With rev-vdW-DF2, we obtain for Mo-substitutional Re in freestanding ML 2H-MoS$_{2}$ (remark: depends on the cell's size; a lower bound, as the guest's own compounds aren't counted; not checked against measurements) a formation enthalpy of the neutral defect, ΔH$_{f}$(q = 0), Mo-rich, Re chemical potential set by hcp Re of 1.92 eV and a formation enthalpy of the neutral defect, ΔH$_{f}$(q = 0), S-rich, Re chemical potential set by hcp Re of -0.76 eV.
With r²SCAN+rVV10, we obtain for the reaction aniline → NHPh* + H* (by N-H scission) on clean tantalum (110) surface (1.23 nm² surface unit cell) (remark: this method missed its lab check on barriers) an activation barrier relative to the adsorbed state of 0.80 eV and a transition-state energy relative to the separated reactants of -3.11 eV.
With PBEsol + Landauer transport, we obtain for B at the Σ9 (114)[1$\bar{1}$0] symmetric tilt boundary in body-centred cubic Mo (interstitial solute, areal density 2.37 nm⁻²) (remark: the same calculation in r2SCAN missed its lab check on pure metals' clean boundaries) a ΔRA relative to the clean boundary of 0.028 fΩ m², a resistance–area product (RA) of 0.869 fΩ m², a mean electron reflection probability of 52.4 % and a Landauer–Büttiker conductance per unit area of 0.6032 ×10¹⁵ S/m².
With PBE0-D3(BJ)//ωB97X-D3(BJ), we obtain for the gas-phase ion-pair formation e⁻ + PhNMe2 → C7H8N⁺ (SMILES C[N]c1ccccc1) + CH3⁻ + e⁻ (parent molecule: N,N-dimethylaniline) (remark: not checked against measurements) an E$_{th}$ (thermochemical, 0 K) of 10.64 eV.
Calculations on a palladium interstitial defect in alpha-quartz SiO$_{2}$ in P3$_{2}$21, no. 154 with r2SCAN (remark: the spin is unsure; a lower state may be missing) yield a Pd local moment for q = +1 (PAW sphere) of 0.84 μ_B and a Pd local moment for q = -1 (PAW sphere) of 0.28 μ_B.
Calculations on the gas-phase reaction cyclo[C(CH3)(SiCl3)CHCHCHCH] → cyclo[C(SiCl3)CHCHCHCH] + CH3 with a collision-limit estimate on r²SCAN-D4//PBE0-D3(BJ) with Lindemann falloff (remark: not checked against measurements) yield a log10(k$_{max}$ / s⁻¹) at 300 °C in 100 Pa N$_{2}$, with k$_{max}$ an upper bound on the rate constant of -4.5.
Calculations on the WOI⁻ + I dissociation channel of electron attachment to an isolated WOI$_{2}$ molecule with r²SCAN-D4//ωB97X-D3(BJ) (remark: not checked against measurements; a ground state's spin is unsure) yield an E$_{th}$ (thermochemical, 0 K) of 1.85 eV.
With r²SCAN ΔSCF on r²SCAN+rVV10 geometries, we obtain for a surface N atom (bonded to 2 H and Si, and to B of the adsorbate; 0.9 Å below the adsorbate-free surface's top heavy atom) beside intact adsorbed BF3 on a-Si$_{3}$N$_{4}$ with 4.3 NH$_{2}$ sites and 4.3 NH sites per nm² of surface (coverage = 0.86/nm2) (remark: its lab check passed, but had no case like this; one small patch, and a learned potential made the glass; the surface is metastable, as it has a lower form) a N 1s BE (vs. E$_{vac}$ of the adsorbate-free surface, one-point calibration to experiment) of 404.10 eV, a N 1s CLS relative to the substrate component of 3.08 eV, an initial-state part of BE(N 1s) − BE(substrate N 1s) of 2.15 eV and a final-state contribution to the N 1s core-level shift relative to the substrate peak of 0.93 eV.
With HSE06 on r²SCAN geometries, we obtain for an O atom (bonded to 2 In and 2 Zn; 2.77 Å from the defect) at interstitial H (charge +1; as a hydroxyl; nearest metals Zn at 2.5 Å, Zn at 2.7 Å, Ga at 2.8 Å, In at 2.8 Å and In at 2.9 Å) in amorphous oxide with a metal composition of In:Ga:Zn = 2:2:1 (remark: such values missed their lab check; a learned potential made the glass) an oxygen-17 quadrupolar coupling C_Q of 2.21 MHz.
Calculations on a-In-Ga-Zn-O (In:Ga:Zn = 4:1:1) containing an O_i defect (site geometry at q = 0: peroxide, O(1)–In 2.15, 2.37 Å, O(2)–In 2.15, 2.28, 2.38 Å) with HSE06 (remark: a learned potential made the glass; not checked against measurements, and a related check on crystals missed; a single hole may be bound too weakly; one site in one model) yield an effective electron correlation energy (U) of -0.98 eV.
Calculations on one Ta atom on free-standing monolayer 1T-SnS2 with two S vacancies, one in each face and as close as they can be with HSE06+rVV10 on r²SCAN+rVV10 geometries (remark: not checked against measurements; a lower state that displaces an atom of the sheet isn't counted) yield a permeation barrier across the sheet, referenced to the lowest-energy site of 1.48 eV.
Calculations on the gas-phase reaction V(NH2)4 → V(NH2)3 + NH2 with ωB97M-V//PBE0-D3(BJ) (remark: not checked against measurements) yield an enthalpy of bond dissociation at 298 K of 310.4 kJ/mol, a reaction Gibbs energy, Δ$_{r}$G, at T = 298 K and p = 1 bar of 255 kJ/mol, a reaction Gibbs energy, Δ$_{r}$G, at T = 500 K and p = 1 bar of 218 kJ/mol and a reaction Gibbs energy, Δ$_{r}$G, at T = 700 K and p = 1 bar of 182 kJ/mol.